free-standing (101) slab of polar orthorhombic (Pca21) ZrO$_2$ with 8 cation layers, polar along c, each face carrying 3 HF per 37 Å² surface cell by r2SCAN+rVV10 (remark: not checked against measurements; it may have no barrier to the lower form; sensitive to the arrangement of H; only metastable; the k-mesh can miss a band edge) → ionization potential E$_{vac}$ − E$_{VBM}$ at the positively polarized surface 5.33 eV, IE of the P⁻ face 7.54 eV, electron affinity (positive polarization face) 1.90 eV, E$_{ea}$ (negatively polarised face) 4.11 eV, calculated E$_{gap}$ (counting any surface states) 3.43 eV
slab model of the monoclinic HfO$_2$ (011) surface (P21/c, free-standing, 16 cation layers), unpassivated by one-shot HSE06 on r2SCAN+rVV10 orbitals and geometries (remark: not checked against measurements; the k-mesh can miss a band edge) → ionisation potential averaged over the two faces 7.11 eV, electron affinity χ (two-surface average) 1.60 eV, calculated E$_{gap}$ (counting any surface states) 5.50 eV
free-standing (010) slab of polar orthorhombic (Pca21) Hf$_{0.5}$Zr$_{0.5}$O$_2$ with 7 cation layers, clean slab, c as the polar axis, Hf layers alternating with Zr layers by r2SCAN+rVV10 (remark: not checked against measurements; the k-mesh can miss a band edge) → IP (surface with the higher vacuum level) 7.39 eV, E$_{vac}$ − E$_{VBM}$ at the surface with the lower E$_{vac}$ 7.32 eV, E$_{vac}$ − E$_{CBM}$ at the surface with the higher vacuum level 3.46 eV, E$_{EA}$ on the low-vacuum-level side of the slab 3.39 eV, calculated E$_{gap}$ (counting any surface states) 3.93 eV